[DFT (r2SCAN)] Sc₇TaW₁₂O₄₈ [P1, No. 1] (remark: the magnetic order is undecided): magnetic moment = 0.03 μB per atom
[DFT (r2SCAN)] YAgSnSb [P4/nmm, No. 129]: average energy of a set of vacancies = 1.19 eV